Calculated properties

| compound | system | method | r(Co···H) of the scissile bond in the transition structure [angstrom] | H···H distance in the TS, forming bond [angstrom] | abs(ν_imag) at the TS, rigid slab [1/cm] | q_Bader(ads) at the TS [e] | ZPE correction to the forward barrier [eV] |
|---|---|---|---|---|---|---|---|
| the reaction CoH(tmeda)Cl* + H* → Co(tmeda)Cl* + H2* on Al/Co-terminated CoAl(110) | tmeda: tetramethylethylenediamine | rev-vdW-DF2 | 2.72 | 0.77 | 383 | -0.58 | 0.01 |